Calculated properties

r2SCAN+U predicts that rhombohedral CeMoO₃ [#161] has a maximal altermagnetic spin-splitting energy of 0.11 eV and an altermagnetic (AM) stabilisation energy ΔE = min(E_non-AM) − min(E_AM) of 3.2 meV per magnetic atom.